Simulation summary

PBEsol run on tetragonal O2Zr in P4_2/nmc, +2.4% biaxial strain in the (001) plane finished: strain energy = 20.98 meV per atom, mean biaxial stress (tension positive) = 12.59 GPa
PBEsol run on hexagonal NiSe in P63/mmc, at 5 GPa finished: electronic density of states near the Fermi level (within about 0.2 eV) = 0.603 states/eV per atom, mean carrier speed at the Fermi energy = 4.327 10⁵ m/s
PET-OMAD-S+D3(BJ) (machine-learned potential) run on rhombohedral AgAlSSe in R3m, -3% biaxial strain in the (0001) plane finished: strain energy = 8.849 meV per atom, mean biaxial stress (tension positive) = -2.100 GPa
PBEsol run on monoclinic CoFe in Cm, +0.8% uniaxial strain along [100] finished: electronic density of states near the Fermi level (within about 0.2 eV) = 0.799 states/eV per atom, spin polarisation in the vicinity of the Fermi level = -61.06 %, largest atomic spin magnetic moment = 2.596 μ_B, strain energy = 0.350 meV per atom, σ_uniaxial (tensile > 0) = 1.536 GPa; vs lab value: unstrained CoFe (Pm-3m): ordered moment = 2.9 μB (for Fe, ordered alloy, neutron diffraction and magnetometer)
r2SCAN run on monoclinic O3Sn2Zn in C2/m, +3% biaxial strain in the (001) plane, other dimensions held (remark: doubtful) finished: strain energy = 12.78 meV per atom
PBEsol run on hexagonal Cu6PtRh in P-6m2 finished: E_form = -0.02 eV atom⁻¹
HSEsol run on MnFeSSe, sheet, -2.4% uniaxial strain in its plane, at right angles to a shortest lattice vector (remark: doubtful) finished: magnetization M = 0.25 μ_B/atom
PET-MAD-S 1.6 (machine-learned potential) run on HfZrN2 in P4/mmm, +1.6% biaxial strain in the (001) plane finished: V/N = 12.2 Å^3/atom